| Formula | Space group | Case | Functional | net spin within the atom's Voronoi cell [electrons] |
|---|---|---|---|---|
| 4H-SiC | #186 | B–P defect pair (B_C–P_Si), 4H polytype, charge +1, spin 1/2, on the quasi-cubic site of C and the quasi-cubic site of Si, about C1 symmetry, nucleus: Si with 3 C at 1.87 to 1.90 Å and 1 B at 2.02 Å, 2.02 Å from the atom with the most spin | DD-PBE0 on HSE06 geometries | 0.066 |